When InYO2 in Cccm is calculated with PBEsol, the heat of formation is -2.0 eV per atom.
We ran EAM (force field) on Ag7Cu3 in C2/m and found that its volume is 16 Å³ per atom.
We ran r2SCAN+SOC on Hf2TaRu in P4/mmm and found that its near-Fermi-level density of states (DOS, window half-width ≈ 0.2 eV) is 0.833 states/eV per atom.
We ran SevenNet-l3i5 (machine-learned potential) on MoPt2-type VNi2 and found that its heat of formation is -0.3 eV per atom.
We ran PBEsol on Ti2Co3Al in R-3m and found that its compression modulus is 196 GPa.
When ordered Hf0.5Ti0.5Cr2 in Pmma (-3% [100] uniaxial strain) is calculated with HSE06, the volume is 14 Å³ per atom.
When B2AsP in P-4m2 is calculated with HSE06, the single-crystal elastic constant C33 is 331.4 GPa, the single-crystal elastic constant C44 is 178.1 GPa, the Poisson's ratio (Hill) is 0.130, the estimated Vickers hardness (empirical correlation) is 23.57 GPa, the polycrystalline longitudinal sound velocity is 9.322 km s⁻¹ and the isotropic aggregate V_S is 6.078 km s⁻¹.
We ran HSE06 on AlGaSSe2 in P4_3 and found that its calculated E_g is 3.2 eV.